r2SCAN meta-GGA gives Y6Bi17HfO36 (yttrium bismuth hafnium oxide) in P1, no. 1 a formation energy per atom of -1.97 eV per atom. RPBE gives the Ba-Bi compound Ba2Bi3 in Immm, no. 71 (remark: +1.32 eV on another face) a nitrogen adsorption energy calculated with the RPBE functional of 1.03 eV. r2SCAN meta-GGA predicts that a neutral Cu vacancy in Cu2HgSiTe3Se in Cm has a change in total cell magnetization due to one vacancy of 0.00 μ_B. r2SCAN+rVV10 gives ordered In0.25Ga0.75N in Cm, no. 8 a formation energy per atom of -0.52 eV per atom.